Computed values

- VTaPdS6, two-dimensional (2D) nanosheet: WC density of states within about 0.2 eV of the Fermi energy 0.563 states/eV per atom, spin polarization near E_F 62.65 %, largest atomic spin magnetic moment 1.253 μ_B
- InGaAl2O6 (R3), at 2.5 GPa: MACE-MPA-0 (machine-learned potential) V/N 9.9 A^3/atom
- MgGeN2 (P3m1), (0001) biaxial strain, ε = -1%: PBE strain energy per atom 2.529 meV atom⁻¹, mean in-plane normal stress in the tension-positive convention -3.118 GPa
- Ni2Pt2SiGe3 (Pm): PBE V/N 15.1 A^3/atom